At the r2SCAN level, Ti5TaFe6 [Cmmm] shows a titanium 3d occupation number per atom of 2.9, a centroid of the occupied Ti 3d PDOS (E_F = 0) of -2.25 eV, a tantalum 5d occupation number per atom of 4.1, a centroid of the occupied Ta 5d PDOS (E_F = 0) of -2.98 eV, an iron 3d occupation number per atom of 7.0 and a centroid of the occupied Fe 3d PDOS (E_F = 0) of -1.98 eV.

According to r2SCAN, InPd12Sb3 [P4/mmm] has a DOS at E_F with SOC of 0.47 per eV per atom.

According to r2SCAN, Rh2MgYGe2 [P-3m1] has an elastic modulus c11 of 229 GPa, an elastic modulus c12 of 94.4 GPa, an elastic modulus c13 of 62.8 GPa, an elastic modulus c33 of 168 GPa, an elastic modulus c44 of 57.2 GPa and an elastic modulus c14 of 28.1 GPa.

At the r2SCAN level, CsSc(CO3)2 [C2/c] shows an oxygen 2p occupation number per atom of 4.8 and a normalized first moment of the occupied O 2p projected density of states about the VBM of -3.13 eV.

At the r2SCAN level, V4ZnGaC2 [P-6m2] shows an average net Bader charge per V atom of 1.21 e, an average net Bader charge per Zn atom of -0.56 e, an average net Bader charge per Ga atom of -0.65 e and an average net Bader charge per C atom of -1.81 e.

According to r2SCAN+rVV10 shifted to the HSE06 gap, Bi2CdEuRb2 [P-4m2] has a refractive index n (λ → ∞) of 3.11, a clamped-ion dielectric permittivity ε(∞) of 9.66, a n at 589 nm of 3.38, a long-wavelength refractive-index anisotropy of 0.187, a birefringence at 589 nm of 0.008 and an energy at which direct absorption first reaches 1 per micrometre of 0.80 eV.

According to r2SCAN, Nb4MoMn [P4/mmm] has a real part ε_1 of the complex permittivity for 633 nm light of -2.5 and an ε_2 at 633 nm of 34.

At the r2SCAN+U+rVV10 level, Cs2CoBr2F2 [C2/m] shows a calculated minimum vertical gap between the valence and conduction bands of 3.58 eV.